With HSE03, we obtain for the TiWO5(100) surface [#31] (slab thickness = 7.6 Å) a calculated bandgap energy of 3.32 eV.

With r²SCAN, we obtain for Cu substituting for Pt in PtO [P42/mmc] (1 in 16) a lattice parameter along the a axis of 3.107 angstrom, a c of 5.320 angstrom, an average distance from the impurity site to the 4 nearest atoms of 2.034 angstrom and a volume change per atom of -0.939 %.

Calculations on PbTiSe3 [#160] with rev-vdW-DF2 yield a lattice parameter along the a axis of 3.743 angstrom and a c of 30.78 angstrom.

Calculations on the (110) surface of orthorhombic tridymite (SiO2) [C2221] (13.1 Å film) with GGA-PBE yield a VBM depth below vacuum of 6.47 eV. Measurements on SiO2 (amorphous) find an ionisation energy of 9.4 eV.

Calculations on a (110) film of CoAgAl2 (thickness: approx. 8 Å, indexing: ordered cell, substitution: In for outermost Al) with GGA-PBEsol yield an E_vac − EF of 4.43 eV.

Calculations on a sheet of 4Hb-TaSe2 (4-layer stack) with PBE+D3(BJ) (remark: doubtful) yield a cleavage energy of 0.63 J/m2.

With GGA-PBE, we obtain for the (11-20) surface of CoCuSi4 [R-3m] (5.8 Å film) an average DOS within approximately ±0.2 eV of the Fermi level of 0.517 states/eV per atom.

Calculations on an Ag dopant on an Ir site (site 2 of 2) in VIr3 [#139] (1 out of 24) with GGA-PBEsol yield a substitution energy E_sub of 1.51 eV.